First-principles data

Q: What does DFT (LDA) give for a coherent rutile TiO2/ZrO2 multilayer with periodic (001) stacking (2 and 1 cation planes in turn, stress-free, space group Cmcm, the ideal rutile cell's axes a ≤ b) (remark: the same calculation in r2SCAN+rVV10 missed its lab check; the rutile cell can't hold a distortion that may lower it; undoped rutile TiO2 comes out much too soft)?
A: The soft-mode frequency along the a axis is 52 cm^-1, the b-axis soft-mode frequency is 52 cm^-1, the c-axis soft-mode frequency is 199 cm^-1, the soft-mode fraction of the ionic dielectric tensor component ε_ion,aa is 0.30, the soft-mode fraction of the ionic dielectric constant along b is 0.30 and the ratio of the soft-mode dielectric strength to the ionic permittivity along c is 0.96.

Q: What does DFT (PBEsol) give for rutile TiO2 ((101) film clamped to the lattice of WO2, space group P1, the ideal rutile cell's axes) (remark: the same calculation in r2SCAN+rVV10 missed its lab check; r2SCAN+rVV10 missed a lab check of how strain shifts anatase's soft mode; undoped rutile TiO2 comes out much too soft)?
A: The soft-mode frequency along the a axis is 117 cm^-1, the b-axis soft-mode frequency is 119 cm^-1, the c-axis soft-mode frequency is 151 cm^-1, the soft-mode fraction of the ionic dielectric tensor component ε_ion,aa is 0.59, the soft-mode fraction of the ionic dielectric constant along b is 0.53 and the ratio of the soft-mode dielectric strength to the ionic permittivity along c is 0.19.

Task: estimate the DFT (PBEsol) result for rutile-phase TiO2 containing 2 Al in place of Ti and 1 vacant O site per 16 formula units (lowest arrangement found, (110) film clamped to the lattice of IrO2, space group Cm, the ideal rutile cell's axes a ≤ b) (remark: the same calculation in r2SCAN+rVV10 missed its lab check; the rutile cell can't hold a distortion that may lower it; for one orientation of the dopants; the cell is polar, so this may be a frozen ferroelectric's response; r2SCAN+rVV10 missed a lab check of how strain shifts anatase's soft mode; undoped rutile TiO2 comes out much too soft).
Answer: soft-mode frequency along the a axis 63 cm^-1, b-axis soft-mode frequency 63 cm^-1, c-axis soft-mode frequency 86 cm^-1, soft-mode fraction of the ionic dielectric tensor component ε_ion,aa 0.14, soft-mode fraction of the ionic dielectric constant along b 0.14 and ratio of the soft-mode dielectric strength to the ionic permittivity along c 0.18

Q: What does r2SCAN+rVV10 give for CaTiO3 with the perovskite structure ((110) film at +2% biaxial strain, space group Pna21, pseudocubic axes a ≤ b) (remark: this method missed its lab check; the cell is polar, so this may be a frozen ferroelectric's response; r2SCAN+rVV10 missed a lab check of how strain shifts anatase's soft mode)?
A: The soft-mode frequency along the a axis is 99 cm^-1, the b-axis soft-mode frequency is 99 cm^-1, the c-axis soft-mode frequency is 138 cm^-1, the soft-mode fraction of the ionic dielectric tensor component ε_ion,aa is 0.51, the soft-mode fraction of the ionic dielectric constant along b is 0.51 and the ratio of the soft-mode dielectric strength to the ionic permittivity along c is 0.40.

Task: estimate the r2SCAN+rVV10 result for MgO in the rock-salt structure with Be occupying 2 of the 16 Mg sites in the cell (one quasi-random cell, (001) film at -2% biaxial strain, space group P1, pseudocubic axes a ≤ b) (remark: this method missed its lab check; r2SCAN+rVV10 missed a lab check of how strain shifts anatase's soft mode).
Answer: soft-mode frequency along the a axis 425 cm^-1, b-axis soft-mode frequency 408 cm^-1, c-axis soft-mode frequency 410 cm^-1, soft-mode fraction of the ionic dielectric tensor component ε_ion,aa 0.10, soft-mode fraction of the ionic dielectric constant along b 0.17 and ratio of the soft-mode dielectric strength to the ionic permittivity along c 0.10

Task: estimate the DFT (PBEsol) result for anatase TiO2 with 1 Ca for Ti and 1 O vacancy in 12 formula units (lowest arrangement found, stress-free, space group Cm, the ideal anatase cell's axes a ≤ b) (remark: the same calculation in r2SCAN+rVV10 missed its lab check).
Answer: soft-mode frequency along the a axis 257 cm^-1, b-axis soft-mode frequency 85 cm^-1, c-axis soft-mode frequency 305 cm^-1, soft-mode fraction of the ionic dielectric tensor component ε_ion,aa 0.19, soft-mode fraction of the ionic dielectric constant along b 0.19 and ratio of the soft-mode dielectric strength to the ionic permittivity along c 0.16

Task: estimate the r2SCAN+rVV10 result for MgO in the rock-salt structure with Sr occupying 8 of the 16 Mg sites in the cell (one quasi-random cell, stress-free, space group P1, pseudocubic axes a ≤ b ≤ c) (remark: this method missed its lab check).
Answer: soft-mode frequency along the a axis 224 cm^-1, b-axis soft-mode frequency 100 cm^-1, c-axis soft-mode frequency 92 cm^-1, soft-mode fraction of the ionic dielectric tensor component ε_ion,aa 0.14, soft-mode fraction of the ionic dielectric constant along b 0.11 and ratio of the soft-mode dielectric strength to the ionic permittivity along c 0.06

Q: What does r2SCAN+rVV10 give for rutile-phase TiO2 containing 2 Al in place of Ti and 1 vacant O site per 16 formula units (lowest arrangement found, (101) film strained 50% of the way to the lattice of RuO2, space group P1, the ideal rutile cell's axes) (remark: this method missed its lab check; the rutile cell can't hold a distortion that may lower it; for one orientation of the dopants; the cell is polar, so this may be a frozen ferroelectric's response; r2SCAN+rVV10 missed a lab check of how strain shifts anatase's soft mode; undoped rutile TiO2 comes out much too soft)?
A: The soft-mode frequency along the a axis is 85 cm^-1, the b-axis soft-mode frequency is 85 cm^-1, the c-axis soft-mode frequency is 46 cm^-1, the soft-mode fraction of the ionic dielectric tensor component ε_ion,aa is 0.41, the soft-mode fraction of the ionic dielectric constant along b is 0.38 and the ratio of the soft-mode dielectric strength to the ionic permittivity along c is 0.72.

Q: What does DFT (LDA) give for rutile-structured TiO2 with Ti-site co-substitution of 4 Sc and 4 Ta per 8-f.u. supercell (lowest arrangement found, stress-free, space group P-421m, the ideal rutile cell's axes a ≤ b) (remark: the same calculation in r2SCAN+rVV10 missed its lab check; undoped rutile TiO2 comes out much too soft)?
A: The soft-mode frequency along the a axis is 185 cm^-1, the b-axis soft-mode frequency is 185 cm^-1, the c-axis soft-mode frequency is 300 cm^-1, the soft-mode fraction of the ionic dielectric tensor component ε_ion,aa is 0.24, the soft-mode fraction of the ionic dielectric constant along b is 0.24 and the ratio of the soft-mode dielectric strength to the ionic permittivity along c is 0.96.

Q: What does DFT (LDA) give for the 8-formula-unit SrTiO3 perovskite supercell with 4 Ca substituted for Sr (one quasi-random cell, (110) film at +2% biaxial strain, space group P1, pseudocubic axes a ≤ b) (remark: the same calculation in r2SCAN+rVV10 missed its lab check; the perovskite cell's tilts and polarity may come from its cation order; for one orientation of the dopants; the cell is polar, so this may be a frozen ferroelectric's response; r2SCAN+rVV10 missed a lab check of how strain shifts anatase's soft mode; omits the quantum motion that keeps real SrTiO3 non-polar)?
A: The soft-mode frequency along the a axis is 52 cm^-1, the b-axis soft-mode frequency is 79 cm^-1, the c-axis soft-mode frequency is 70 cm^-1, the soft-mode fraction of the ionic dielectric tensor component ε_ion,aa is 0.39, the soft-mode fraction of the ionic dielectric constant along b is 0.22 and the ratio of the soft-mode dielectric strength to the ionic permittivity along c is 0.54.

Q: What does r2SCAN+rVV10 give for rutile-phase TiO2 containing 2 La in place of Ti and 1 vacant O site per 16 formula units (lowest arrangement found, stress-free, space group P1, the ideal rutile cell's axes a ≤ b) (remark: this method missed its lab check; the rutile cell is partly reconstructed; the rutile cell can't hold a distortion that may lower it; undoped rutile TiO2 comes out much too soft)?
A: The soft-mode frequency along the a axis is 44 cm^-1, the b-axis soft-mode frequency is 44 cm^-1, the c-axis soft-mode frequency is 96 cm^-1, the soft-mode fraction of the ionic dielectric tensor component ε_ion,aa is 0.23, the soft-mode fraction of the ionic dielectric constant along b is 0.33 and the ratio of the soft-mode dielectric strength to the ionic permittivity along c is 0.22.

Q: What does DFT (LDA) give for perovskite CaTiO3:Al,Ta (1 Al_Ti + 1 Ta_Ti per 8 f.u.) (lowest arrangement found, stress-free, space group P-1, pseudocubic axes a ≤ b ≤ c) (remark: the same calculation in r2SCAN+rVV10 missed its lab check)?
A: The soft-mode frequency along the a axis is 97 cm^-1, the b-axis soft-mode frequency is 97 cm^-1, the c-axis soft-mode frequency is 91 cm^-1, the soft-mode fraction of the ionic dielectric tensor component ε_ion,aa is 0.27, the soft-mode fraction of the ionic dielectric constant along b is 0.15 and the ratio of the soft-mode dielectric strength to the ionic permittivity along c is 0.16.